α-cristobalite SiO$_2$(101) with a single-silanol density of 4.9 nm⁻², reaction O-W(NtBu)2(NMe2)* + NH3 → O-W(NtBu)(NH2)(NHtBu)(NMe2)* (addition across a double bond; following O-H* + W(NtBu)2(NMe2)2 → O-W(NtBu)2(NMe2)* + HNMe2; the grafted W is bonded to one O of the surface), 1.63 nm² surface cell by RPBE//r2SCAN+rVV10 (remark: not checked against measurements) => transition-state energy (relative to the separated reactants) 1.48 eV, reverse barrier 0.56 eV, overall barrier (largest rise from any state to a later one) 1.48 eV